DFT results

r2SCAN shifted to the HSE06 gap run on Ag2AlF5 (space group Immm) finished: E_onset (direct absorption, α = 1/μm) = 4.40 eV, calculated onset energy in excess of the band gap E_g = 0.86 eV, E_onset (direct absorption, α = 10/μm) = 5.44 eV, direct absorption coefficient at 589 nm = 0.00 per μm, ideal PCE at 0.5 μm absorber thickness (direct transitions only) = 0.1 %
r2SCAN+U shifted to the HSE06 gap run on CsFe3(SeO3)2F6 (space group No. 164) finished: E_onset (direct absorption, α = 1/μm) = 3.84 eV, calculated onset energy in excess of the band gap E_g = 0.11 eV, E_onset (direct absorption, α = 10/μm) = 3.99 eV, direct absorption coefficient at 589 nm = 0.00 per μm, ideal PCE at 0.5 μm absorber thickness (direct transitions only) = 0.2 %